{"formula": "YbSi3", "sg": "No. 139", "case": "neutral V_Yb defect (12-fold site), Yb-rich limit, 64-atom supercell", "xc": "SG4", "remark": "doubtful: it includes the strain energy of another functional's geometry", "defect formation energy [eV]": 3.24}
{"formula": "In4Al3P4As3", "sg": "No. 1", "case": "neutral P_Al defect (next to 4 P), 28-atom simulation cell, with respect to the elemental phases", "xc": "DFT-PBEsol", "defect formation energy [eV]": 2.73}
{"formula": "ordered In0.75Al0.25P0.625Sb0.375", "sg": "No. 6", "case": "neutral V_P defect (site 4 of 5), 32-atom simulation cell, with respect to the elemental phases", "xc": "vdW-DF3-opt1", "remark": "doubtful", "defect formation energy [eV]": 1.78}
{"formula": "YScTl2Te4", "sg": "No. 10", "case": "neutral Tl_Y defect, 32-atom simulation cell, with respect to the elemental phases", "xc": "PET-OMat-S (machine-learned potential)", "defect formation energy [eV]": 3.75}
{"formula": "MgPd5Zn2", "sg": "No. 139", "case": "neutral V_Pd defect (13-fold site), 32-atom simulation cell, with respect to the elemental phases", "xc": "GAM", "remark": "doubtful: it includes the strain energy of another functional's geometry", "defect formation energy [eV]": 1.82}
{"formula": "Ba8Pt2Pd3", "sg": "No. 12", "case": "neutral Pd_Pt defect, 26-atom simulation cell, with respect to the elemental phases", "xc": "PET-OMAD-S (machine-learned potential)", "defect formation energy [eV]": 0.52}
{"formula": "Ca3Zn", "sg": "No. 63", "case": "neutral V_Ca defect (6-fold site), Ca-rich limit, 24-atom supercell", "xc": "WC", "remark": "doubtful: it includes the strain energy of another functional's geometry", "defect formation energy [eV]": 2.15}
{"formula": "Ba3In4Ge2", "sg": "C2/m", "case": "neutral In interstitial, 27-atom cell, from the pure elements", "xc": "DFT-HSE06", "remark": "doubtful: it includes the strain energy of another functional's geometry", "defect formation energy [eV]": 1.58}
{"formula": "ScV4Al8", "sg": "No. 139", "case": "neutral v_Al defect (12-fold site), 26-atom simulation cell, with respect to the elemental phases", "xc": "PET-OMat-S (machine-learned potential)", "defect formation energy [eV]": 2.68}
{"formula": "ordered Y3Ta0.5Nb0.5O7", "sg": "No. 12", "case": "neutral Nb_i defect, 44-atom simulation cell, with respect to the elemental phases", "xc": "DFT-PBEsol", "defect formation energy [eV]": 2.90}
{"formula": "MoCoNi2Si5", "sg": "No. 119", "case": "neutral Mo_Co defect, 45-atom simulation cell, with respect to the elemental phases", "xc": "SevenNet-0 (machine-learned potential)", "defect formation energy [eV]": 1.32}
{"formula": "TaS2H", "sg": "No. 160", "case": "neutral V_Ta defect, 28-atom simulation cell, with respect to the elemental phases", "xc": "MACE-MPA-0+D3(BJ) (machine-learned potential)", "defect formation energy [eV]": 6.33}
{"formula": "Na2SrO2", "sg": "No. 164", "case": "neutral V_Na defect, 45-atom simulation cell, with respect to the elemental phases", "xc": "optB88-vdW", "remark": "doubtful: it includes the strain energy of another functional's geometry", "defect formation energy [eV]": 2.51}
{"formula": "Y3NiAl3", "sg": "No. 2", "case": "neutral Ni_i defect, 28-atom simulation cell, with respect to the elemental phases", "xc": "optB88-vdW", "remark": "doubtful: it includes the strain energy of another functional's geometry", "defect formation energy [eV]": -0.04}
{"formula": "MgInBi", "sg": "No. 216", "case": "neutral In_Mg defect, 24-atom simulation cell, with respect to the elemental phases", "xc": "SCAN", "remark": "doubtful: it includes the strain energy of another functional's geometry", "defect formation energy [eV]": 0.75}
{"formula": "K2TeBr4I2", "sg": "No. 12", "case": "neutral V_I defect, 36-atom simulation cell, with respect to the elemental phases", "xc": "PET-OMat-S+D3(BJ) (machine-learned potential)", "defect formation energy [eV]": 1.58}
{"formula": "Ir4NiCuGa2", "sg": "No. 123", "case": "neutral Ni_Ga defect (site 2 of 2), 32-atom simulation cell, with respect to the elemental phases", "xc": "DFT-r2SCAN", "remark": "doubtful", "defect formation energy [eV]": 1.61}
{"formula": "RuIrCu2Al8", "sg": "P422", "case": "neutral Cu vacancy (next to 8 Al and 2 Ir), 48-atom cell, from the pure elements", "xc": "TM", "remark": "doubtful: it includes the strain energy of another functional's geometry", "defect formation energy [eV]": 1.31}
{"formula": "Cu3BiO4", "sg": "No. 223", "case": "neutral V_Bi defect, 32-atom simulation cell, with respect to the elemental phases", "xc": "PET-MAD-S 1.6 (machine-learned potential)", "defect formation energy [eV]": 1.86}
{"formula": "Mg2Al2S2Se3", "case": "neutral Se vacancy (6-fold site) in a sheet, 36-atom cell, from the pure elements", "xc": "GAM", "remark": "doubtful: it includes the strain energy of another functional's geometry", "defect formation energy [eV]": 2.97}
{"formula": "Zr3Mo3N4", "sg": "No. 155", "case": "neutral H_i defect, 40-atom simulation cell, with respect to the elemental phases", "xc": "DFT-PBEsol", "defect formation energy [eV]": -0.12}
{"formula": "Sc2Cu2Bi", "sg": "P4/mbm", "case": "neutral Cu vacancy, 30-atom cell, from the pure elements", "xc": "DFT-PBEsol", "defect formation energy [eV]": 0.63}
{"formula": "BiSb5Se6Te3", "sg": "No. 1", "case": "neutral Sb_Te defect (next to 2 Bi and 4 Sb), 30-atom simulation cell, with respect to the elemental phases", "xc": "PET-OMAD-S+D3(BJ) (machine-learned potential)", "defect formation energy [eV]": 0.72}
{"formula": "SrPtAl2Si", "sg": "No. 107", "case": "neutral Pt_Al defect, 25-atom simulation cell, with respect to the elemental phases", "xc": "DFT-PBEsol", "defect formation energy [eV]": -0.14}